First-principles data

1. pseudomorphic cobalt film two atomic layers thick on (111)-oriented rhodium: PBEsol (remark: the added element's arrangement is assumed) WF 4.70 eV
2. Co(0001) surface alloy with 25 at.% Al in the outermost layer: r2SCAN+rVV10 (remark: the added element's arrangement is assumed) WF 4.69 eV
3. clean TiN(100) surface: PBEsol on r2SCAN+rVV10 geometries WF 2.91 eV
4. nickel disilicide (NiSi$_{2}$) (space group Fm-3m, No. 225), (210) surface, outer planes as cut: Ni/Si2/Ni/Si2 at depths of 0.0/0.6/1.2/1.8 Å: r2SCAN+rVV10//rev-vdW-DF2 (remark: not checked against measurements) WF 4.56 eV [measured: NiSi2 (Fm-3m): work function 5.03 eV]
5. ruthenium (Ru) (space group P6$_{3}$/mmc, No. 194), (30-31) surface, vicinal surface without reconstruction, (10-10) terraces ending in two closely spaced planes, edge termination most favoured by PBEsol, whose most undercoordinated atom is 8-coordinate Ru: PBEsol (remark: not checked against measurements) WF 4.93 eV [measured: Ru (hcp, P63/mmc): work function 4.71 eV (298 K)]
6. CoSi2, (110) surface, fluorite structure, unreconstructed, terrace ending in a whole Si-Co-Si layer, vicinal to (111), third lowest-energy edge termination in PBEsol at midway chemical potentials, whose least coordinated atom is Co with 4 neighbours, with 1 fewer Si atom per period than the crystal and its terraces would have: r2SCAN+rVV10 on rescaled PBEsol geometries (remark: not checked against measurements) WF 4.51 eV
7. CuAl(201) surface (space group C2/m, No. 12), outer planes as cut: AlCu/Al/Al/Al2Cu at depths of 0.0/0.1/0.8/1.6 Å, axes: 12.1 × 4.1 × 6.9 Å: rev-vdW-DF2 (remark: not checked against measurements) WF 4.66 eV
8. dinickel silicide (Ni$_{2}$Si) (space group Pnma, No. 62), (102) surface, outer planes as cut: Ni/Ni/Ni2/Ni2 at depths of 0.0/0.5/0.9/1.2 Å, axes: 5.0 × 3.7 × 7.0 Å: RPBE//rev-vdW-DF2 (remark: not checked against measurements) WF 4.37 eV [measured: Ni2Si (Pnma): work function 4.9 eV]
9. titanium (Ti) (space group P6$_{3}$/mmc, No. 194), (01-14) surface, miscut from (0001), without reconstruction: PBEsol (remark: not checked against measurements) WF 3.72 eV [measured: Ti (hcp, P63/mmc): work function 4.33 eV]
10. Mo(110) surface alloy with 25 at.% Ge in the outermost layer: r2SCAN+rVV10 (remark: the added element's arrangement is assumed) WF 4.54 eV
11. Ta(110) surface alloy with 25 at.% Cr in the outermost layer: r2SCAN+rVV10 (remark: the added element's arrangement is assumed) WF 4.66 eV
12. aluminum (Al) (space group Fm-3m, No. 225), (111) cleavage through a layer of substitutional Ta on Al sites, 3.63 Ta atoms/nm² (1 per 4 primitive surface cells), charge-neutral supercell, cleaved between atomic layers 2.30 Å apart, Ta on the relaxed cleavage surface: r2SCAN WF (of the face with Ta) 4.16 eV
13. TaSi2 (space group P6422), (10-11) surface, outer planes as cut: Si/Si/Si/TaSi at depths of 0.0/0.1/0.7/1.2 Å: optB88-vdW//rev-vdW-DF2 (remark: not checked against measurements) WF 5.06 eV [measured: TaSi2 (P6222): work function 4.71 eV (298 K)]
14. zirconium disilicide (ZrSi$_{2}$) (space group Cmcm, No. 63), (021) surface, outer planes as cut: Si/Si/Si/Si at depths of 0.0/0.4/1.3/1.6 Å, axes: 3.7 × 14.8 × 3.7 Å: RPBE//rev-vdW-DF2 (remark: not checked against measurements; the surface reconstructs far from this termination) WF 4.69 eV [measured: ZrSi2 (Cmcm): work function 3.95 eV]
15. titanium trialuminide (Al$_{3}$Ti) (space group I4/mmm, No. 139), (103) surface, outer planes as cut: Al/Al/Ti/Al at depths of 0.0/0.6/1.1/1.7 Å, axes: 3.8 × 3.8 × 8.6 Å: rev-vdW-DF2 (remark: not checked against measurements) WF 4.46 eV
16. TiSi (space group Pnma), (100) surface, outer planes as cut: Ti/Ti/Si/Si at depths of 0.0/1.0/1.8/2.4 Å, axes: 6.5 × 3.6 × 5.0 Å: r2SCAN+rVV10//rev-vdW-DF2 (remark: not checked against measurements) WF 3.76 eV
17. platinum (Pt) (space group Fm-3m, No. 225), (557) surface, miscut from (111), without reconstruction: r2SCAN+rVV10 on rescaled PBEsol geometries (remark: not checked against measurements; run without spin, though a magnetic state lies lower) WF 5.74 eV [measured: Pt (Fm-3m): work function 5.4 eV]
18. copper (Cu) (space group Fm-3m, No. 225), (7 -1 1)-oriented surface, miscut from (100), without reconstruction: LDA on rescaled PBEsol geometries (remark: not checked against measurements) WF 4.83 eV
19. nickel monoaluminide (NiAl) (space group Pm-3m, No. 221), (2 -1 1)-oriented surface, unreconstructed, vicinal to Al-ended (100), second lowest-energy edge termination in PBEsol at midway chemical potentials, whose least coordinated atom is Ni with 8 neighbours, with 1 fewer Al atom per period than the crystal and its terraces would have: PBEsol (remark: not checked against measurements) WF 4.46 eV
20. one-atom-thick Ta film lattice-matched to W(110): PBEsol (remark: the added element's arrangement is assumed) WF 4.85 eV
21. tantalum trialuminide (Al$_{3}$Ta) (space group I4/mmm, No. 139), (103) surface, outer planes as cut: Al/Al/Ta/Al at depths of 0.0/0.6/1.1/1.7 Å, axes: 3.8 × 3.8 × 8.6 Å: optB88-vdW//rev-vdW-DF2 (remark: not checked against measurements) WF 4.51 eV [measured: Al3Ta (phase not stated): work function 3 eV (1500 K, approximate)]
22. niobium disilicide (NbSi$_{2}$) (space group P6$_{4}$22, No. 181), (10-12) surface, outer planes as cut: NbSi/Si/Si/Si at depths of 0.0/0.4/0.8/0.9 Å: optB88-vdW//rev-vdW-DF2 (remark: not checked against measurements; the surface reconstructs far from this termination) WF 4.21 eV [measured: NbSi2 (P6222): work function 4.2 eV]
23. tungsten disilicide (WSi$_{2}$), (2 1 -1)-oriented surface, C11b structure, unreconstructed, vicinal to (110), third lowest-energy edge termination in PBEsol at midway chemical potentials, whose least coordinated atom is W with 5 neighbours, with 1 fewer Si atom per period than the crystal and its terraces would have: LDA on rescaled PBEsol geometries (remark: not checked against measurements) WF 4.07 eV
24. clean Au(111): PBEsol on r2SCAN+rVV10 geometries (remark: the real surface's full reconstruction is left out) WF 5.29 eV
25. NbAl3 (space group I4/mmm), (213) surface, outer planes as cut: Al/Nb/Al/Al at depths of 0.0/0.4/0.7/1.1 Å, axes: 3.8 × 3.8 × 8.6 Å: RPBE//rev-vdW-DF2 (remark: not checked against measurements) WF 4.10 eV
26. zirconium trialuminide (ZrAl$_{3}$) (space group I4/mmm, No. 139), (110) surface, outer planes as cut: Al4/Al2Zr2/Al4/Al2Zr2 at depths of 0.0/1.4/2.8/4.3 Å, axes: 4.0 × 4.0 × 17.3 Å: optB88-vdW//rev-vdW-DF2 (remark: not checked against measurements) WF 4.23 eV [measured: ZrAl3 (phase not stated): work function 3.31 eV (1400 K, approximate)]
27. RuAl (space group Pm-3m), (201) surface, unreconstructed, vicinal to Al-ended (100), second lowest-energy edge termination in PBEsol at midway chemical potentials, whose least coordinated atom is Al with 8 neighbours, with 0.5 fewer Al atoms per period than the crystal and its terraces would have: r2SCAN+rVV10 on rescaled PBEsol geometries (remark: not checked against measurements) WF 4.36 eV
28. scandium monosilicide (ScSi) (space group Cmcm, No. 63), (131) surface, outer planes as cut: Sc/Sc/Si2/Sc at depths of 0.0/1.4/1.7/2.1 Å, axes: 4.0 × 9.9 × 3.7 Å: rev-vdW-DF2 (remark: not checked against measurements) WF 3.13 eV
29. MoSi2 (space group I4/mmm), (102) surface, outer planes as cut: Si/Mo/Si/Si at depths of 0.0/0.4/0.9/1.2 Å, axes: 3.2 × 3.2 × 7.9 Å: rev-vdW-DF2 (remark: not checked against measurements) WF 4.89 eV [measured: MoSi2 (I4/mmm): work function 4.73 eV]
30. scandium trialuminide (Al$_{3}$Sc), (223) surface, L12 structure, unreconstructed, vicinal to (111), second lowest-energy edge termination in PBEsol at midway chemical potentials, whose least coordinated atom is Al with 7 neighbours, with 0.33 fewer Sc atoms per period than the crystal and its terraces would have: RPBE on rescaled PBEsol geometries (remark: not checked against measurements) WF 4.05 eV
31. PdAl(110) surface (space group P2$_{1}$3, No. 198), outer planes as cut: Al/AlPd/Pd/Pd at depths of 0.0/0.7/1.4/1.7 Å: r2SCAN+rVV10//rev-vdW-DF2 (remark: not checked against measurements) WF 4.66 eV
32. PtAl2 (space group Fm-3m), (100) surface, outer planes as cut: Pt/Al2/Pt/Al2 at depths of 0.0/1.5/3.0/4.4 Å: optB88-vdW//rev-vdW-DF2 (remark: not checked against measurements) WF 4.70 eV